First-principles data

formula & case & method & remark & result \\
\hline
vitreous Zn$_{2}$SiO$_{4}$ & reaction Zn-O + HF → Zn-F + H-O of one molecule with one Zn-O bond, saddle-point configuration, typical Zn–O bond 1.95 Å, attacked Zn with 4 O, leaving O bonded to 1 Si and 2 Zn, angles to the bond 109° and 135° & r2SCAN+rVV10 & a learned potential made the glass; other bonds change too; the attacked bond doesn't fully break; a higher saddle may lie on the way & Bader charge of the attacked Zn 1.38 e; Bader charge of the leaving O -1.46 e; Bader charge of the molecule's F -0.78 e; Bader charge of the transferred H 0.67 e \\
amorphous ZnSnO3 & reaction Zn-O + H2O → Zn-OH + H-O of one molecule with one Zn-O bond, at one 2 Å bond picked for a low transition state, with the attacked Zn bonded to 4 O, and the leaving O to 2 Zn and 1 Sn at angles of 97° and 125° to the bond, with the molecule beside it, before it reacts & r2SCAN+rVV10 & a learned potential made the glass; other bonds change too & Bader charge of the attacked Zn 1.34 e; Bader charge of the leaving O -1.26 e; Bader charge of the molecule's O -1.32 e; Bader charge of the transferred H 0.65 e \\
amorphous InGaZnO4 & reaction Zn-O + H2 → Zn-H + H-O of one molecule with one Zn-O bond, at one 2.06 Å bond picked as typical, with the attacked Zn bonded to 5 O, and the leaving O to 2 Zn and 2 In at angles of 84°, 115° and 138° to the bond, with the molecule beside it, before it reacts & r2SCAN+rVV10 & a learned potential made the glass & Bader charge of the attacked Zn 1.30 e; Bader charge of the leaving O -1.28 e; Bader charge of the molecule's attacking H 0.02 e; Bader charge of the transferred H -0.04 e \\